Calculated properties

HSE06 + spin-orbit coupling run on NbOI2 (space group C2), electrons finished: thermopower at 900 K for a doping level of 1e+18 cm⁻³ = -703 μV/K, thermopower at 900 K for a doping level of 1e+19 cm⁻³ = -505 μV/K, thermopower at 900 K for a doping level of 1e+20 cm⁻³ = -307 μV/K, thermopower at 900 K for a doping level of 1e+21 cm⁻³ = -119 μV/K
HSE06 + spin-orbit coupling run on orthorhombic RuSbP (space group Pmn21) finished: intrinsic a-axis thermopower at 300 K = -455 μV/K, intrinsic a-axis thermopower at 600 K = -273 μV/K, intrinsic a-axis thermopower at 900 K = -185 μV/K, intrinsic Seebeck coefficient along the b axis at 300 K = -120 μV/K, intrinsic Seebeck coefficient along the b axis at 600 K = -78 μV/K, intrinsic Seebeck coefficient along the b axis at 900 K = -42 μV/K
DFT-r2SCAN run on orthorhombic LaZr2F11 (lanthanum zirconium fluoride) (space group Ibam) finished: static relative permittivity = 8.5
DFT-r2SCAN run on orthorhombic MgGaRhO4 (magnesium gallium rhodium oxide) (space group Imma) finished: high-frequency relative permittivity = 4.91, vibrational part of the static dielectric constant = 4.42, refraction index = 2.22, birefringence = 0.102, reflectance R (hν < E_g) = 0.143, high-frequency polarizability α_∞ = 9.87 Å³ per formula unit